First-principles data

We ran HISS on a substitutional tungsten impurity at the hafnium site complexed with a hafnium vacancy defect (W_{Hf}–Vac_{Hf}) in monoclinic hafnium(IV) oxide (P2₁/c) (total magnetic moment 0 μB for q = -2 and 1 μB for q = -3) (remark: the host also self-traps holes; such values missed their lab check) and found that its emission linewidth at 0 K for hole capture by the -3 charge state is 0.56 eV. When an O atom (neighbours Ga at 1.86 Å (which has 5 O), Ga at 1.92 Å (5 O), In at 2.24 Å (5 O)) in amorphous In-Ga-O with In:Ga = 3:1 (no defects, quench #6, broadening = 1 eV, energy calibrated to expt. ZnO peak) is calculated with LAK with a full core hole on r2SCAN geometries (remark: not checked against measurements; a learned potential made the glass), the O K-edge absorption cross section at the 1st of 3 peaks is 1.07 Mb, the O K-edge XANES peak height (absolute cross section, 2nd of 3 peaks) is 0.58 Mb and the σ_peak (O K-edge XAS, peak 3 of 3) is 0.57 Mb. We ran PBEsol on rescaled RPBE geometries on the S–vacancy complex in cobalt metal (Fm3̄m) (ferromagnetic host, sulfur adjacent to 12 cobalt atoms, counting the energy to form the vacancy, supplied by H₂S giving off H₂) (remark: not checked against measurements; it has a very soft mode at the vacancy, so its vibrations are rough) and found that its ZPE-corrected solution energy (ZPE from RPBE) is 0.24 eV. We ran rev-vdW-DF2 on the surface reaction CH₃CH₂C(O)CHCCCH(ads) + O(ads) → CH₂CH₂C(O)CHCCCH(ads) + OH(ads) on Ir(100) (remark: this method missed its lab check; a lower path, on which other bonds change too, may exist) and found that its activation barrier with respect to the separately adsorbed reactants is 1.32 eV. When the reaction O-H* + TiCl4 → O-TiCl3* + HCl (first ligand exchange) on hydroxylated hexagonal La₂O₃(0001) (10.0 OH nm⁻²) (in-plane supercell area 1.20 nm²) is calculated with ωB97M-V//r2SCAN+rVV10 (remark: r2SCAN+rVV10 missed its lab check on barriers; other bonds change too; the products lie above the transition state; the saddle covers only part of the step), the transition-state energy relative to the adsorbed state is 1.05 eV. When a substitutional platinum impurity at the zirconium site (Pt_{Zr}) in monoclinic zirconium(IV) oxide (charge +1, spin 1/2, about C1 symmetry, nucleus: O with 3 Zr at 2.03 to 2.18 Å, 3.01 Å from the atom with the most spin) is calculated with r2SCAN on HSE06 geometries (remark: in a test radical the isotropic part was over 25% off the all-electron value), the isotropic hyperfine parameter a for ¹⁷O is -3.10 MHz and the ¹⁷O dipolar hyperfine coupling T (A∥ = a_iso + 2T) is -3.17 MHz. When tellurium on the antimony sublattice at the Sb-core 90° Shockley partial dislocation in aluminium antimonide (F4̄3m) (Burgers vector 1/6⟨112⟩, line along ⟨110⟩, glide plane (111), core structure: glide set, with the double-period reconstruction, one defect per 17.5 Å of line) is calculated with HSE06 on r2SCAN geometries (remark: not checked against measurements), the thermodynamically stable defect charge state at the core, midgap Fermi level is -2 e and the thermodynamically stable defect charge state in bulk, midgap Fermi level is 1 e. When Al-substituting Ru at the [001] symmetric tilt Σ5 (210) grain boundary in CsCl-type NiAl (solute coverage of one atom per 0.73 nm²) is calculated with RPBE (remark: not checked against measurements), the solute binding energy at the most stable site relative to a substitutional site in bulk NiAl, negative if bound is -1.06 eV. When the second intermediate in the aqueous cleavage of the Si-Si bond of Si(OH)-Si at a corner of a ten-atom cage cut from silicon and capped with H, as on a (111) face (a cluster model of silicon) by HF2⁻ with NH4⁺ (3 further explicit waters, etchant at 1 mol/L, its parts already together, associative path; at this point: with the bond broken and a new group on the center) is calculated with ωB97M-V/SMD//B3LYP-D4, the Si–Si(leaving group) Wiberg bond index is 0.31, the intrinsic atomic orbital partial charge on the central silicon atom is 1.01 e, the partial charge on the leaving silicon from intrinsic atomic orbital analysis is -0.20 e and the Wiberg bond order (WBO) of the new silicon–fluorine bond is 0.49. When the band of the C-H stretch of CH bonded to two C and Hf (5 modes per cell) at the reacting site before the step O-Hf(C5H5)(OH)2* + H2O → O-Hf(OH)3* + CpH (earlier: HfCp(NMe2)3 binds at O-H and loses NMe2 as HNMe2, then H2O replaces the grafted group's NMe2 with OH, releasing HNMe2 (twice)) on low-cristobalite SiO₂(101) (single-silanol coverage: 4.9 nm⁻²) (1.6 nm² per periodic cell) is calculated with DFT (PBEsol), the average bond length for the stretching mode is 1.092 angstrom. When InAs:Ti (F-43m, N_Ti = 5.6×10²⁰ cm⁻³, 3.12% of In sites) (periodic array of neutral dopants, undoped r2SCAN+rVV10 lattice, site symmetry -42m, no SOC) is calculated with LAK on r2SCAN geometries (remark: not checked against measurements; another form is close in energy, and other methods may prefer it), the mean energy of the minority-spin Ti d level in the conduction band relative to the VBM is 2.11 eV, the lowest energy of the minority-spin Ti d-like level lying in the conduction band, measured from the valence-band maximum is 1.70 eV, the maximum energy of the minority-spin Ti d level within the conduction band above the VBM is 2.81 eV, the filling fraction of the minority-spin Ti d level resonant with the conduction band is 0.0 % and the fraction of the minority-spin Ti d conduction-band state localized on Ti is 48 %. When a substitutional sulfur impurity at the phosphorus site complexed with a substitutional sulfur impurity at the phosphorus site (S_{P}–S_{P}) in zinc blende gallium monophosphide (F4̄3m) (+1 charge state, S = 1/2, near-C2v symmetry) is calculated with PBEsol on HSE06 geometries (remark: this charge is never the stable one), the combined contribution of all gallium atoms to the net spin magnetisation is 0.53 electrons, the combined contribution of all phosphorus atoms to the net spin magnetisation is 0.30 electrons and the combined contribution of all sulfur atoms to the net spin magnetisation is 0.17 electrons.